Crystal	Symmetry	Theory	Result
NaNi(CO₃)₂	R3̄	r2SCAN+U	Drude plasma energy ħΩ_p 1.57 eV; Fermi velocity v_F (rms) 2.40 ×10⁵ m/s; ρ_0 × λ 47.7 ×10⁻¹⁶ Ω m²; minimum plasma frequency 0.12 eV; maximum Drude plasma frequency 1.92 eV; electrical resistivity times electron mean free path (ρ·λ) for transport along the best axis 31.8 ×10⁻¹⁶ Ω m²
YAuZn2Al	Imm2	DFT-r2SCAN	Drude plasma energy ħΩ_p 5.88 eV; Fermi velocity v_F (rms) 7.54 ×10⁵ m/s; ρ_0 × λ 11.1 ×10⁻¹⁶ Ω m²; minimum plasma frequency 5.41 eV; maximum Drude plasma frequency 6.17 eV; electrical resistivity times electron mean free path (ρ·λ) for transport along the best axis 10.0 ×10⁻¹⁶ Ω m²
Pd₂Ag₃Au	P3̄m1	DFT-r2SCAN	Drude plasma energy ħΩ_p 5.86 eV; Fermi velocity v_F (rms) 7.46 ×10⁵ m/s; ρ_0 × λ 11.9 ×10⁻¹⁶ Ω m²; minimum plasma frequency 5.75 eV; maximum Drude plasma frequency 5.92 eV; electrical resistivity times electron mean free path (ρ·λ) for transport along the best axis 11.3 ×10⁻¹⁶ Ω m²
LaNi₂GeP	P4/nmm	DFT-r2SCAN	Drude plasma energy ħΩ_p 4.33 eV; Fermi velocity v_F (rms) 4.84 ×10⁵ m/s; ρ_0 × λ 13.6 ×10⁻¹⁶ Ω m²; minimum plasma frequency 3.64 eV; maximum Drude plasma frequency 4.63 eV; electrical resistivity times electron mean free path (ρ·λ) for transport along the best axis 11.7 ×10⁻¹⁶ Ω m²
Sc₂Ni₃Ge	P6₃/mmc	DFT-r2SCAN	Drude plasma energy ħΩ_p 2.93 eV; Fermi velocity v_F (rms) 3.21 ×10⁵ m/s; ρ_0 × λ 20.3 ×10⁻¹⁶ Ω m²; minimum plasma frequency 2.31 eV; maximum Drude plasma frequency 3.90 eV; electrical resistivity times electron mean free path (ρ·λ) for transport along the best axis 13.8 ×10⁻¹⁶ Ω m²
BaAg₂Sn₂	I4/mmm	DFT-r2SCAN	Drude plasma energy ħΩ_p 5.96 eV; Fermi velocity v_F (rms) 9.05 ×10⁵ m/s; ρ_0 × λ 13.0 ×10⁻¹⁶ Ω m²; minimum plasma frequency 3.92 eV; maximum Drude plasma frequency 6.76 eV; electrical resistivity times electron mean free path (ρ·λ) for transport along the best axis 10.4 ×10⁻¹⁶ Ω m²
LaIr₃Ga₄	P4/mmm	DFT-r2SCAN	Drude plasma energy ħΩ_p 5.02 eV; Fermi velocity v_F (rms) 5.53 ×10⁵ m/s; ρ_0 × λ 11.2 ×10⁻¹⁶ Ω m²; minimum plasma frequency 4.25 eV; maximum Drude plasma frequency 5.36 eV; electrical resistivity times electron mean free path (ρ·λ) for transport along the best axis 9.90 ×10⁻¹⁶ Ω m²
La₄GeSb₂	I4̄2d	r2SCAN+rVV10	Drude plasma energy ħΩ_p 1.62 eV; Fermi velocity v_F (rms) 1.78 ×10⁵ m/s; ρ_0 × λ 37.2 ×10⁻¹⁶ Ω m²; minimum plasma frequency 1.42 eV; maximum Drude plasma frequency 1.71 eV; electrical resistivity times electron mean free path (ρ·λ) for transport along the best axis 33.8 ×10⁻¹⁶ Ω m²
Rh₂AgSn	Fm3̄m	DFT-r2SCAN	Drude plasma energy ħΩ_p 5.10 eV; Fermi velocity v_F (rms) 6.06 ×10⁵ m/s; ρ_0 × λ 14.6 ×10⁻¹⁶ Ω m²
Cu₅Al	Cmmm	DFT-r2SCAN	Drude plasma energy ħΩ_p 8.21 eV; Fermi velocity v_F (rms) 10.4 ×10⁵ m/s; ρ_0 × λ 7.78 ×10⁻¹⁶ Ω m²; minimum plasma frequency 7.82 eV; maximum Drude plasma frequency 8.52 eV; electrical resistivity times electron mean free path (ρ·λ) for transport along the best axis 7.17 ×10⁻¹⁶ Ω m²
LaRh5Si2	Immm	DFT-r2SCAN	Drude plasma energy ħΩ_p 3.77 eV; Fermi velocity v_F (rms) 4.31 ×10⁵ m/s; ρ_0 × λ 16.0 ×10⁻¹⁶ Ω m²; minimum plasma frequency 3.38 eV; maximum Drude plasma frequency 4.34 eV; electrical resistivity times electron mean free path (ρ·λ) for transport along the best axis 12.9 ×10⁻¹⁶ Ω m²
Zr₅Se₈	Cm	r2SCAN+rVV10	Drude plasma energy ħΩ_p 2.30 eV; Fermi velocity v_F (rms) 3.31 ×10⁵ m/s; ρ_0 × λ 31.9 ×10⁻¹⁶ Ω m²; minimum plasma frequency 0.39 eV; maximum Drude plasma frequency 2.82 eV; electrical resistivity times electron mean free path (ρ·λ) for transport along the best axis 20.4 ×10⁻¹⁶ Ω m²
Ca₃Au₃Zn	C2/m	DFT-r2SCAN	Drude plasma energy ħΩ_p 3.55 eV; Fermi velocity v_F (rms) 4.96 ×10⁵ m/s; ρ_0 × λ 21.1 ×10⁻¹⁶ Ω m²; minimum plasma frequency 2.93 eV; maximum Drude plasma frequency 3.84 eV; electrical resistivity times electron mean free path (ρ·λ) for transport along the best axis 17.9 ×10⁻¹⁶ Ω m²
La₂Au₂Si₃	Cmcm	DFT-r2SCAN	Drude plasma energy ħΩ_p 2.53 eV; Fermi velocity v_F (rms) 4.53 ×10⁵ m/s; ρ_0 × λ 37.7 ×10⁻¹⁶ Ω m²; minimum plasma frequency 1.70 eV; maximum Drude plasma frequency 3.05 eV; electrical resistivity times electron mean free path (ρ·λ) for transport along the best axis 27.4 ×10⁻¹⁶ Ω m²
BaNi₂Ga₉	P6/mmm	DFT-r2SCAN	Drude plasma energy ħΩ_p 4.06 eV; Fermi velocity v_F (rms) 5.64 ×10⁵ m/s; ρ_0 × λ 18.5 ×10⁻¹⁶ Ω m²; minimum plasma frequency 3.90 eV; maximum Drude plasma frequency 4.36 eV; electrical resistivity times electron mean free path (ρ·λ) for transport along the best axis 15.9 ×10⁻¹⁶ Ω m²
ZrNi₃As₂	C2/m	DFT-r2SCAN	Drude plasma energy ħΩ_p 2.41 eV; Fermi velocity v_F (rms) 2.51 ×10⁵ m/s; ρ_0 × λ 22.5 ×10⁻¹⁶ Ω m²; minimum plasma frequency 2.09 eV; maximum Drude plasma frequency 2.59 eV; electrical resistivity times electron mean free path (ρ·λ) for transport along the best axis 20.6 ×10⁻¹⁶ Ω m²